formula  symmetry  theory  Hf–S nearest-neighbor distance [Å]  Pd–S nearest-neighbor distance [Å]
PdHf3S6  R-3, rhombohedral  r2SCAN meta-GGA  2.53  2.61